Computed values

Within DFT-HSE06, a defect pair of a substitutional tellurium impurity at the phosphorus site and a vacant phosphorus site in zinc blende GaP (F-43m, No. 216) (charge +1, spin 1/2, about C1 symmetry, nucleus: P with 4 Ga at 2.35 to 2.38 Å, 2.38 Å from the atom with the most spin) (remark: this charge is never the stable one) is found to have a net spin on the atom (in its Voronoi cell) of 0.051 electrons, a net s spin on the atom (in its PAW sphere) of 0.004 electrons, a net p spin on the atom (in its PAW sphere) of 0.020 electrons and a net d spin on the atom (in its PAW sphere) of 0.003 electrons.
La on Zr's site next to N on O's site in ZrSiO4 (I41/amd) (charge +1, spin 1/2, about C1 symmetry, nucleus: O with 1 Si at 1.61 Å, 1 Zr at 2.17 Å and 1 La at 2.29 Å, 4.84 Å from the atom with the most spin) was studied in DFT-HSE06 (remark: a lower, rearranged state exists), where its net p spin on the atom (in its PAW sphere) equals 0.005 electrons.